DFT results

According to SevenNet-0 (machine-learned potential), hexagonal Co5W (P-62m) has a formation energy from the elements of -0.12 eV atom⁻¹.